Computed values

We ran r²SCAN on ZrBe2As [P4/nmm] and found that its magnetic moment per atom is 0.00 μB/atom.